According to DFT (r2SCAN), Li2Cu9NiGa4S16 (space group I-42m) has an E_f of -0.59 eV per atom.